With DD-PBE0 on HSE06 geometries, we obtain for Y-site Zn in cubic Y2O3 (charge -2, spin 1/2, on the Y site with 6 O at a mean 2.28 Å, about C1 symmetry, nucleus: Y with 6 O at 2.25 to 2.36 Å, 3.15 Å from the atom with the most spin) (remark: this charge is never the stable one; the isotropic part lacks core polarization) an isotropic hyperfine constant a of yttrium-89 of -18.5 MHz and an A_dip(⁸⁹Y) (A∥ = A_iso + 2A_dip) of -2.34 MHz.